DFT results

According to DFT (r2SCAN), the (0001) surface of SrZn2As2 (P-3m1) (ending in Zn over As, from the bulk band edges) has an electron affinity of 3.89 eV.
At the DFT (r2SCAN) level, the (102) surface plane of ZnBeSi<sub>2</sub>N<sub>4</sub> (I-4, No. 82) (N-terminated, with ZnBeSi<sub>2</sub>N<sub>3</sub> beneath, from the bulk band edges) shows an electron affinity of 2.65 eV.
According to DFT (r2SCAN), the (001) surface plane of Sn<sub>4</sub>(C<sub>2</sub>O<sub>4</sub>)(PO<sub>4</sub>)<sub>2</sub> (P2<sub>1</sub>/c, No. 14) (terminated by half a layer of Sn, with O beneath, from the bulk band edges) has an electron affinity of 3.58 eV.
According to hybrid DFT (HSE06), the (100) surface of Zn3N2 (Ia-3) (ending in half a plane of Zn over half a plane of N, half a plane of N, half a plane of N, half a plane of Zn and 2 Zn, from the bulk band edges) has an electron affinity of 3.45 eV.